Computed values

Al$_{7}$GaN$_{8}$ in Cm, aluminum-site sodium (Na$_{Al}$), an ordered alloy, on the 2a site with 4 N neighbours at a mean 1.90 Å, in the growth that favours it most, with chemical potentials relative to the elements of -0.15 eV for Na and -2.23 eV for Al; r2SCAN with HSE06 band edges + a polaron self-interaction correction (remark: a lower state may be missing; not converged with the cell's size; not checked against measurements); formation energy with Fermi level at valence band top (charge -1): 6.64 eV
polar orthorhombic (Pca21) ZrO2 with Ca on 3.12% of the cation sites and compensating vacancies on 1.56% of the O sites, (001) film at -3% biaxial strain, one quasi-random Zr31CaO63 cell, single domain, axis 1 the long one and 3 along the polarization as counted from fluorite; DFT (LDA) (remark: not checked against measurements); elastic constant C44: 84 GPa; elastic constant C55: 94 GPa; elastic constant C66: 136 GPa
amorphous In-Zn mixed oxide with a molar In-to-Zn ratio of 1:1, O atom (bonded to 4 In; 2.58 Å from the defect) at an O vacancy (charge 0; the missing O was bonded to 3 In and 1 Zn; nearest metals Zn at 1.9 Å, In at 2.1 Å, In at 2.2 Å, In at 2.7 Å and Zn at 3.3 Å); LAK on r2SCAN geometries (remark: such values missed their lab check; a learned potential made the glass; the structure isn't a minimum in HSE06; it may ionize in a larger cell); quadrupole coupling C_Q of ¹⁷O: 2.97 MHz
the aqueous cleavage of the Si-O bond of SiF3-OSi(OH)3 (a cluster model of SiO2) by HCl, 3 further explicit waters, etchant at 1 mol/L, its parts already together, associative path; ωB97M-V/C-PCM//B3LYP-D4 (remark: this method missed its lab check); Gibbs energy barrier at 25 °C (largest rise from the reactants or any minimum reached first): 78.6 kJ/mol; log10 of the Eyring rate per bond in s⁻¹ (25 °C, 1 mol/L of preassociated etchant): -1.0
germanium–palladium neutral-atom pair in isolation, lowest electronic state found, classical scattering by the repulsive part of the potential, Pd striking Ge at rest, by laboratory energy; scalar-relativistic r2SCAN (remark: not checked against measurements); nuclear stopping cross section (at 247 eV): 516 eV Å²; nuclear stopping cross section (at 740 eV): 1010 eV Å²; nuclear stopping cross section (at 2465 eV): 1820 eV Å²; nuclear stopping cross section (at 7396 eV): 2920 eV Å²
wurtzite GaN with Y on 33.3% of the cation sites, (0001) film at -3% biaxial strain, one quasi-random Ga32Y16N48 cell; r2SCAN+rVV10 (remark: not checked against measurements); longitudinal sound speed along c at open circuit: 6.88 km/s
dissociative electron attachment to gas-phase BaS yielding S⁻ and Ba; B2GP-PLYP-D3(BJ)//ωB97X-D3(BJ) (remark: not checked against measurements); thermochemical threshold energy at 0 K: 2.41 eV
an isolated pair of neutral Al and Ti atoms, lowest electronic state found, classical scattering by the repulsive part of the potential, by centre-of-mass energy; scalar-relativistic CCSD(T) (remark: not checked against measurements; less sure, as one determinant describes the pair poorly); momentum-transfer cross section (at 100 eV): 3.17 Å²; momentum-transfer cross section (at 300 eV): 1.75 Å²; momentum-transfer cross section (at 1000 eV): 0.766 Å²; momentum-transfer cross section (at 3000 eV): 0.340 Å²
2H-molybdenum disulphide in P6$_{3}$/mmc, molybdenum-site carbon (C$_{Mo}$); r2SCAN+rVV10 with HSE06 band edges; highest stable charge: 0.00 e
amorphous Ga-Zn mixed oxide with a molar Ga-to-Zn ratio of 1:2, Zn atom (bonded to 4 O; 3.67 Å from the defect) at interstitial H (charge -1; as H on metal; nearest metals Zn at 1.6 Å, Zn at 1.8 Å, Ga at 2.8 Å, Ga at 2.9 Å and Ga at 3.1 Å); DFT (r2SCAN) (remark: not checked against measurements; a learned potential made the glass; usually not the lowest form at this charge; without the cell's charged background, about 0.2 eV higher per unit of positive charge; with the core hole its sign may differ); initial-state Zn 1s binding-energy shift (relative to its element's mean in the defect-free film): 0.23 eV; initial-state Zn 1s binding-energy shift (relative to the same atom without the defect): -0.05 eV
reaction Pt(cyclo[CH2CH2CHCHCH2CHCHCH])* → Pt* + cyclo[CH2CH2CHCHCH2CHCHCH]* on Si-terminated PtSi(011) (axes b < a < c); harmonic transition-state theory on r2SCAN+rVV10//rev-vdW-DF2 (remark: the same calculation in rev-vdW-DF2 missed its lab check on barriers; a much lower path may exist; no saddle, and the path may rise further); log10 of the forward rate constant in s⁻¹ (200 °C): 0.2; log10 of the forward rate constant in s⁻¹ (300 °C): 2.6; log10 of the forward rate constant in s⁻¹ (400 °C): 4.3
atomic I adsorbed on Al-terminated θ-CuAl2(001) precovered with 8.2 Cl per nm², 1.46 nm² cell; RPBE//rev-vdW-DF2 (remark: the same calculation in rev-vdW-DF2 missed its lab check on clean surfaces; the surface itself rearranges; the layer rearranges into a higher form than its reference, and a lower one may exist); adsorption energy (negative if bound): -1.22 eV; change in adsorption energy from the clean surface (positive if weaker): 1.17 eV
TMS-functionalized α-cristobalite SiO$_{2}$(101) with 2.4 O-TMS and 2.4 OH per nm², C atom (bonded to 3 H and C; one of 2 alike) of intact adsorbed AlMe2(OiPr), coverage 0.61 per nm²; HSE06 ΔSCF on r2SCAN+rVV10 geometries (remark: not checked against measurements; one of several forms of this termination); core-level C 1s binding-energy shift (relative to C bonded to 3 H and C in gaseous AlMe2(OiPr)): -1.33 eV
β-Si$_{3}$N$_{4}$ (0001) surface with NH$_{2}$ and NH densities of 6.0 and 6.0 nm⁻², respectively, reaction N-H* + Si(OEt)4 → N-Si(OEt)3* + EtOH (first ligand exchange), 1.50 nm² cell; r2SCAN+rVV10 (remark: not checked against measurements); adsorption energy before reaction (negative if bound): -0.85 eV; reaction energy (from the separated reactants to the separated products): -0.12 eV; reaction energy (from the separated reactants to the separated products, at the best site found): -0.24 eV; reaction energy (from the separated reactants to the adsorbed products, before desorption): -0.42 eV; desorption energy of the gaseous product: 0.30 eV
gaseous ZrCpBr3⁺, doublet, cation of: tribromo(cyclopentadienyl)zirconium; ωB97X-D3(BJ); smallest Br-Zr-Cp angle: 99 degrees; largest Br-Zr-Cp angle: 114 degrees
free-standing puckered GeSe ML with Se at one Ge site; r2SCAN+rVV10 + SOC (remark: such values missed their lab check); transition level above valence band (+2/+1): -0.60 eV; transition level below conduction band (+2/+1): 2.17 eV; transition level relative to the vacuum level (+2/+1): -5.57 eV
4-cation-layer free-standing R3 HfO$_{2}$(111) slab, indexed on a 5.1 × 5.1 × 5.1 Å cell, bare, faces named by its polarization as cut; HSE06 on r2SCAN+rVV10 geometries (remark: not checked against measurements); energy of the crystal that it was cut from relative to the bulk monoclinic (P21/c) phase: 210.9 meV per cation
the gas-phase reaction GaMe2Ph → GaMe2 + Ph; a collision-limit estimate on PBE0-D3(BJ) (remark: not checked against measurements); log10 of an upper bound on the high-pressure rate constant in s⁻¹ (200 °C): -19.6; log10 of an upper bound on the high-pressure rate constant in s⁻¹ (300 °C): -12.8; log10 of an upper bound on the high-pressure rate constant in s⁻¹ (400 °C): -8.1
Ca$_{3}$Ti$_{2}$O$_{7}$ (Ruddlesden-Popper), (001) film at +2% biaxial strain, space group Cmc21, the ideal Ruddlesden-Popper cell's axes a ≤ b, single domain at 0 K and fixed strain; DFT (LDA) (remark: the same calculation in r2SCAN+rVV10 missed its lab check; the cell is polar, so this may be a frozen ferroelectric's response); permittivity between fields of ±1 MV/cm (normal to the film): 22.0; polarization induced by 1 MV/cm (normal to the film): 1.86 μC/cm²; energy density stored at 1 MV/cm (normal to the film): 0.92 J/cm³
ClF$_{3}$ adsorbed on the clean Si-Co-Si-terminated CoSi$_{2}$(111) surface, coverage 0.91 per nm², reacted: split into Cl (on Si) and 3 × F (on Si), 3 Cl-F bonds opened; r2SCAN+rVV10 (remark: distant slab atoms move, so it may depend on the cell's size); net Bader charge on the adsorbate's original atoms: -3.40 e; work function change on adsorption: 0.19 eV
hydroxylated α-Al2O3(0001), with 15.3 bridging OH per nm², reaction O-AlMe2* + O3 → O-AlMe(CH2-OOOH)* (oxidant's insertion; following O-H* + AlMe3 → O-AlMe2* + CH4; the grafted Al is bonded to one O and one OH of the surface), 1.37 nm² cell; HSE06-D3(BJ)//r2SCAN+rVV10 (remark: not checked against measurements; a higher saddle may lie on the way; an electron probably moves on adsorption; its electronic state is in doubt; one determinant describes ozone poorly; the surface has already gained unpaired spins); activation barrier (from the adsorbed state): 0.92 eV; overall barrier (largest rise from any state to a later one): 0.92 eV
gaseous GeF(NH2)2, name: diamidofluorogermanium; ωB97M-V without VV10//ωB97X-D3(BJ) (remark: not checked against measurements); mean static electronic polarizability: 7.81 Å³
amorphous SiOCN (hydrogen content 11 at.%, cell composition Si$_{40}$O$_{40}$N$_{18}$C$_{10}$H$_{14}$), one Cl2 molecule; transition-state theory on rev-vdW-DF2 on r2SCAN+rVV10 geometries (remark: not checked against measurements; the glass is a bond-switching model; for the intact gas, which may also react with the glass; may be too low, as a cell with no path isn't counted; uncertain by an order of magnitude or more; a real film may be far more permeable); log10 of the permeability in mol/(m s Pa) (dilute gas, 200 °C, median over 2 cells): -22.5; log10 of the permeability in mol/(m s Pa) (dilute gas, 400 °C, median over 2 cells): -20.6
nitrogen substituting for oxygen in amorphous InGaZnO$_{4}$; DD-PBE0 (remark: a learned potential made the glass; not checked against measurements, and a related check on crystals missed; a single hole may be bound too weakly); standard deviation over sites of the transition level (+1/0): 0.39 eV; standard deviation over sites of the transition level (0/-1): 0.32 eV; standard deviation over sites of the transition level above valence band (+1/0): 0.41 eV; standard deviation over sites of the transition level above valence band (0/-1): 0.33 eV
reaction 6 Al(CH3CH(CH2)CH3)3(g) + Ru(CO)4(g) → RuAl6(s) + 9 CH3CH(CH3)CH3(g) + 9 CH3C(CH2)CH3(g) + 4 CO(g); CCSD(T) with measured sublimation enthalpies and rev-vdW-DF2's formation energy of the solid; reaction enthalpy at 298 K: -1.53 eV
Si in Fd-3m, interstitial Ni at the intrinsic stacking fault on (111), charge 0, relative to its lowest site in the bulk; r2SCAN (VASP) (remark: not checked against measurements); site energy (0.0 Å from the fault's middle, beside 6 Si): -0.242 eV; site energy (1.6 Å from the fault's middle, beside 2 Si): -0.328 eV; site energy (3.0 Å from the fault's middle, beside 6 Si): -0.107 eV
inward diffusion of F at the Al-terminated γ-TiAl(110) surface, indices of the four-atom cell, 1.5 F atoms/nm², from its most stable site up to 2.15 Å deep to that 2.15 to 5 Å deep; BEEF-vdW + harmonic transition-state theory on rescaled rev-vdW-DF2 geometries and vibrations (remark: not checked against measurements); log10 of the rate constant in s⁻¹ (200 °C): 6.5; log10 of the rate constant in s⁻¹ (300 °C): 7.6; log10 of the rate constant in s⁻¹ (400 °C): 8.4
gaseous [Sc(nPr)3]2; PBE0-D3(BJ); dipole moment: 0.03 D; HOMO energy: -5.97 eV; calculated HOMO-LUMO gap: 5.18 eV; zero-point energy: 1447.6 kJ/mol; standard entropy at 298 K: 874 J/(mol K); harmonic wavenumber of the strongest infrared band: 3032 cm-1
amorphous In-Ga-Zn oxide (In:Ga:Zn = 4:2:3), In atom (bonded to 6 O at 2.09 to 2.23 Å), defect-free, quenched sample 5; HSE06 on r2SCAN geometries (remark: such values missed their lab check, which had only other elements; a learned potential made the glass); quadrupole coupling C_Q of ¹¹⁵In: -185 MHz
amorphous In-Zn mixed oxide with a molar In-to-Zn ratio of 1:5, O atom (bonded to 1 In and 4 Zn; 3.38 Å from the defect) at an O vacancy (charge +2; the missing O was bonded to 4 Zn; nearest metals Zn at 1.9 Å, Zn at 2.0 Å, Zn at 2.1 Å, Zn at 2.5 Å and Zn at 2.9 Å); DFT (r2SCAN) (remark: such values missed their lab check; a learned potential made the glass; the sign means little, as η is near 1); quadrupole coupling C_Q of ¹⁷O: 2.41 MHz; field-gradient asymmetry η: 0.96
first transition state in the aqueous cleavage of the Hf-O bond of Hf(OH)3-OHf(OH)3 (a cluster model of HfO2) by acetic acid, 3 further explicit waters, etchant at 1 mol/L, a path on which the metal first binds the new group; at this point: Hf-O forms; ωB97M-V/SMD//B3LYP-D4; Hf-O Wiberg bond order (bond to the leaving group): 0.45; intrinsic atomic orbital charge on the central Hf: 1.76 e; intrinsic atomic orbital charge on the leaving O: -0.82 e; Hf-O Wiberg bond order (forming bond): 0.05
wurtzite GaN with La on 16.7% of the cation sites, stress-free, one quasi-random Ga40La8N48 cell; r2SCAN+rVV10; mean Bader charge of Ga: 1.63 e; mean Bader charge of La: 1.85 e; mean Bader charge of N: -1.66 e